r²SCAN gives Rh on In's site in ZnInGaO4 (space group R3m) (ordered model, neutral) an on-site force constant of Rh (softest direction) of 26.8 eV/Å², an on-site force constant of Rh (intermediate direction) of 30.6 eV/Å² and an on-site force constant of Rh (stiffest direction) of 30.6 eV/Å².